clean, symmetrically dimerized (2×1) diamond(100) surface, C atom (in CH3O; bonded to 3 H and O) of reacted MeOH (split into CH3O (on C) and H (on C)), coverage 0.99 per nm² by PBEsol ΔSCF on r2SCAN+rVV10 geometries (remark: other products may be lower) => C 1s core-level binding energy (CLBE, from the surface's pre-adsorption vacuum level, aligned to one measured peak) 291.63 eV, C 1s CLS relative to the substrate component 0.56 eV
a 6-atom Ag cluster on bare RuAl(110), unreacted with the surface by r2SCAN+rVV10 (remark: this method missed its lab check; a larger cell may hold a lower, longer shape; the slab's magnetism may be an artefact) => E_upright/heaped − E_flat 0.55 eV
the reaction Ru(cymene)(tmm)* → Ru(cyclo[C(CH(CH3)2)CHCHC(CH2)CHCH])(tmm)* + H* on Ru(0001) precovered with 7.5 O per nm², 1.59 nm² cell, cymene: p-cymene, tmm: trimethylenemethane by rev-vdW-DF2 (remark: this method missed its lab check on clean surfaces' barriers; the barrier may be too high, as the path starts above the reactants' lowest state) => activation energy from the adsorbed reactant 0.71 eV, transition-state energy relative to that on the clean surface, both referenced to the gas phase 0.60 eV
clean InN(0001) 2x2, In adatom model, reaction GeH4(g) → GeH3* + H* (dissociative adsorption; GeH3 goes to the In rest atom and H to the In adatom) at an adatom and the nearest rest atom (bare In and bare In), 1.30 nm² cell by transition-state theory on r2SCAN+rVV10 (remark: this method missed its lab check on barriers; the path was followed in a higher electronic state) => common logarithm of the barrier-crossing frequency per free site, in s⁻¹, from the gas at 1 Torr and 400 °C 2.5, common logarithm of the barrier-crossing frequency per free site, in s⁻¹, from the gas at 1 Torr and 550 °C 2.8, common logarithm of the barrier-crossing frequency per free site, in s⁻¹, from the gas at 1 Torr and 700 °C 3.0